Calculated properties

With a mean-field microkinetic model on RPBE//rev-vdW-DF2 (worse than guessing on published processes), we obtain for thermal ALD of MoSi2 on Si-terminated hexagonal MoSi2(10-11) from Mo((CH3)3CN)2(N(CH3)2)2, then SiH4 (doses: 10 Pa for 2 s then 100 Pa for 10 s, with 5 s purges) (remark: this model missed its lab check; growth from the precursor alone may be false; the model has no sink for the precursor's carbon, so any that stays limits growth; saturation is unsure, as dense layers rebuild the surface; no growth of MoSi2; that may be false, as this functional puts deposition too far uphill) a net areal density of Mo atoms added per cycle at 100 °C of 0.00 atoms/nm², a net areal density of Si atoms added per cycle at 100 °C of 0.00 atoms/nm², a net areal density of Mo atoms added per cycle at 200 °C of 0.00 atoms/nm², a net areal density of Si atoms added per cycle at 200 °C of 0.00 atoms/nm², a net areal density of Mo atoms added per cycle at 300 °C of 0.00 atoms/nm² and a net areal density of Si atoms added per cycle at 300 °C of 0.00 atoms/nm².

With a mean-field microkinetic model on rev-vdW-DF2 (worse than guessing on published processes), we obtain for thermal ALD of Mo on Mo(111) from Mo(N(CH3)2)4, then N2H4 (doses: 10 Pa for 2 s then 100 Pa for 10 s, with 5 s purges) (remark: this model missed its lab check; the model has no sink for the precursor's carbon, so any that stays limits growth; saturation is unsure, as dense layers rebuild the surface; no growth of Mo, with solid MoC favoured; that may be false, as this functional puts deposition too far uphill) a net areal density of Mo atoms added per cycle at 300 °C of 0.12 atoms/nm² and a net areal density of Mo atoms added per cycle at 400 °C of 0.12 atoms/nm².

With a mean-field microkinetic model on optB88-vdW//rev-vdW-DF2 (worse than guessing on published processes), we obtain for thermal ABC-type ALD of Mo5Si3 (A = Mo(CO)6, B = Si2Cl6, C = H2) on Si-terminated Mo5Si3(110) (doses: 10 Pa for 2 s then 100 Pa for 10 s then 100 Pa for 10 s, with 5 s purges) (remark: this model missed its lab check; growth from the precursor alone may be false; the model has no sink for the precursor's carbon, so any that stays limits growth; no growth of Mo5Si3, with solid SiO2 favoured; that may be false, as this functional puts deposition too far uphill) a net areal density of Mo atoms added per cycle at 100 °C of 0.00 atoms/nm² and a net areal density of Si atoms added per cycle at 100 °C of 0.00 atoms/nm².